First-principles data

According to DFT (PBE), a (100)-oriented film of NiSi (≈8 Å thick, Si → Al substitution at the outermost Si sites) has a density of states within about 0.2 eV of the Fermi energy of 0.573 states/eV per atom. At the WC level, a (001)-oriented surface of C54-Si₂Ti (film 10.7 angstroms in thickness) shows a density of states within about 0.2 eV of the Fermi energy of 0.581 states/eV per atom.